Calculated properties

Calculations on [Cu(C2H7O7P2)(H2O)4]⁺(aq) (octahedral, doublet, ligand bound by 1 alcohol OH and 1 phosphoryl O, protonated at coordinated alcohol O and phosphoryl O ×3; ligand, in any protonation state: 1-hydroxyethane-1,1-diphosphonate) with ωB97M-V/SMD//B3LYP-D4 with no outer waters yield a Wiberg bond order from Cu to the ligand's phosphoryl O of 0.22, a Wiberg bond order from Cu to the ligand's alcohol OH of 0.05, a lowest Cu–O(H2O) WBI of 0.07 and a highest Wiberg bond index (WBI) between Cu and a coordinated water molecule of 0.19.